Simulation summary

formula & functional & Ti-I distance (new bond in the first product) [Å] & Ti-I Mayer bond order (new bond in the first product) & Hirshfeld charge on the Ti in the first product [e] & Si-Cl distance (new bond in the second product) [Å] & Si-Cl Mayer bond order (new bond in the second product) & Hirshfeld charge on the Si in the second product [e] \\
\hline
the gas-phase ligand exchange Ti(CH3)Cl3 + SiH2I2 → Ti(CH3)Cl2I + SiH2ClI & ωB97X-D3(BJ) & 2.52 & 1.22 & 0.39 & 2.04 & 1.18 & 0.30 \\